Computed values

| Compound | Space group | Theory | Result |
|---|---|---|---|
| Bi₆NbO₁₂ | R-3 | DFT (r2SCAN) | worst-axis resistivity scaling figure of merit ρ0 × λ 76.3 ×10⁻¹⁶ Ω m² |
| CrRuRh4 | C2/m | DFT (r2SCAN) | worst-axis resistivity scaling figure of merit ρ0 × λ 7.86 ×10⁻¹⁶ Ω m²; degree of spin polarization of the current 44 % |
| Mg2IrAg | P4/mmm | DFT (r2SCAN) | worst-axis resistivity scaling figure of merit ρ0 × λ 31.7 ×10⁻¹⁶ Ω m² |
| Ir₄AgB₃ | Pmmm | DFT (r2SCAN) | worst-axis resistivity scaling figure of merit ρ0 × λ 62.8 ×10⁻¹⁶ Ω m² |